r2SCAN meta-GGA run on Ni3Si (space group Pm-3m), Pt on Ni's site (remark: not checked against measurements) finished: heat of solution of platinum (references: bulk Pt and bulk Ni) = 0.17 eV
PBEsol with a finer k-mesh on r2SCAN+rVV10 geometries run on tetragonal PbTiO3(001) thin film (space group P4mm) with iron (001) top and bottom electrodes shorted together, 17 cation planes with PbO outermost, Fe in the bcc structure strained to the film's in-plane cell, sharp-interface monodomain model (remark: the same calculation in HSE06 missed its lab check; carriers spilled into the film in r2SCAN+rVV10, so barriers and fields reflect a pinned band edge, not the interface; electrons in the film probably pin an interface's barrier) finished: Φn (P pointing away from the interface) = 0.55 eV, Φn (P pointing toward the interface) = -0.02 eV, hole SBH at the interface on the tail side of the polarization vector = 1.12 eV, hole Schottky barrier height with polarization pointing toward the interface = 1.69 eV
r2SCAN + T-matrix and Boltzmann transport run on beta-carborundum, Re(C), +1 charge state with 2 unpaired spins, rhenium displaced from the lattice site on relaxation, excluding scattering by free carriers (remark: this method missed its lab check on dopants that give free carriers; the defect's scattering is probably a little low; leaves out scattering by the defect's spin or reorientation; rough, as it's largely extrapolated to long waves) finished: lattice thermal conductivity κL (300 K, 1e21 defects/cm³) = 37.5 W/m·K
r2SCAN+rVV10//rev-vdW-DF2 run on reaction Sc(Me-amd)Cp2* → Sc(CH3NC(CH3)NCH2)Cp2* + H* on Al/Sc-terminated Al3Sc(111) precovered with 10.3 Sc per nm², 2.03 nm² cell, Me-amd: N,N'-dimethylacetamidinate (remark: the same calculation in rev-vdW-DF2 missed its lab check on clean surfaces' barriers; the clean surface was searched harder than the layer; it binds differently on the clean surface; further bonds break past the saddle) finished: ΔETS relative to the clean surface (gas-phase reference for both) = -4.20 eV
HSE06 on r2SCAN geometries run on amorphous In-Ga-Zn oxide (In:Ga:Zn = 1:3:6), In atom (bonded to 5 O; 3.25 Å from the defect) at interstitial H (charge +1; as a hydroxyl; nearest metals Ga at 2.5 Å, Zn at 2.6 Å, In at 3.0 Å, Zn at 3.0 Å and Zn at 3.1 Å) (remark: such values missed their lab check, which had only other elements; a learned potential made the glass) finished: indium-115 quadrupolar coupling C_Q = 160 MHz
r2SCAN ΔSCF run on amorphous InZnO_x (In/Zn = 1/1), O atom (neighbours In at 2.06 Å (which has 5 O), In at 2.08 Å (5 O), In at 2.36 Å (6 O), In at 2.51 Å (6 O)), sample 5, generated by quenching, no defect introduced (remark: not checked against measurements; a learned potential made the glass) finished: O 1s BE shift vs. mean O BE of the defect-free film = -0.17 eV
DFT (PBEsol) run on a 2-atom In cluster on bare Ge(100), with buckled dimers (p(2×2)), lowest form found, unreacted with the surface (remark: the same calculation in r2SCAN+rVV10 missed its lab check; may include a change of the surface itself) finished: cluster binding energy per atom vs. separated adatoms on the surface (positive = bound) = 0.24 eV, energy required to detach a single atom from the cluster onto the bare surface as an isolated adatom = 0.48 eV, cohesive energy per atom of the adsorbed cluster, including its bonding to the surface, vs. free atoms (positive = bound) = 2.82 eV
r2SCAN meta-GGA run on Al2MgO4 spinel (space group Fd-3m), bismuth at the aluminum position finished: m_loc(Bi), q = +1, PAW-sphere projection = 0.16 μB, m_loc(Bi), q = -1, PAW-sphere projection = 0.41 μB, m_loc(Bi), q = -3, PAW-sphere projection = 0.34 μB
harmonic transition-state theory on RPBE//rev-vdW-DF2 run on reaction Ru(cymene)(chd)* → Ru(chd)* + cymene* on Ru(10-15) precovered with 5.9 CO per nm², 1.69 nm² cell, chd: 1,3-cyclohexadiene, cymene: p-cymene (remark: the barrier may be too high, as the path starts above the reactants' lowest state; any barrier to entering the layer is left out; only an estimate, as no saddle converged; may be too fast, as any rise to the separated fragments isn't counted) finished: base-10 logarithm of the reaction probability per incident gas molecule at 300 °C, if not blocked by the layer = -31.8
r2SCAN with a full core hole run on amorphous mixed oxide of indium, gallium and zinc in the atomic proportions 3:2:1, O atom (neighbours Ga at 1.90 Å (which has 5 O), Zn at 1.99 Å (5 O), In at 2.10 Å (6 O); 2.47 Å from the defect) at an O vacancy (charge 0; the missing O was bonded to 1 In and 2 Ga; nearest metals Ga at 1.5 Å, Ga at 1.7 Å, In at 2.7 Å, Ga at 3.3 Å and Zn at 3.6 Å) (remark: such values missed their lab check; a learned potential made the glass) finished: O K-edge onset energy relative to that of the same atom in the defect-free cell = -0.34 eV, centre-of-gravity shift of the O K-edge absorption spectrum with respect to the same atom in the defect-free cell = -0.41 eV
PBEsol on HSE06 geometries run on monoclinic ZrO2 (space group P21/c), F on O's site next to Ti on Zr's site, charge 0, spin 1/2, on the O site with 3 Zr at a mean 2.09 Å, about C1 symmetry, nucleus: O with 3 Zr at 2.15 to 2.27 Å and 1 Ti at 2.16 Å, 2.16 Å from the atom with the most spin finished: ¹⁷O isotropic hyperfine coupling constant = 2.73 MHz, ¹⁷O anisotropic hfi parameter (A∥ − a)/2 = -1.67 MHz, ¹⁷O quadrupolar coupling constant CQ = -0.88 MHz, Voronoi spin population of the atom = 0.010 electrons
RPBE on r2SCAN geometries run on Bi at an W site in a-W2C, averaged over sites (remark: not checked against measurements; a learned potential made the glass; some hops don't start from their lowest state; only 2 sites gave a value; sites were chosen for an easy hop of the host's atom) finished: migration barrier into a neighboring W vacancy = 0.33 eV